Calculated properties

Within HSE06 on r²SCAN geometries, cubic germanium (Ge) [Fd3̄m, cubic] (under hydrostatic tension) (remark: not checked against measurements) is found to have an ideal hydrostatic tensile strength (estimated at the r2SCAN peak strain) of 10.8 GPa.
Cu [Fm-3m] (in hydrostatic tension) was studied in r2SCAN (remark: not checked against measurements), where its first-peak true stress of the perfect crystal under hydrostatic tensile loading equals 23.3 GPa, its mean linear engineering strain corresponding to the ideal strength equals 14 % and its σ_ideal/(3B) equals 0.048.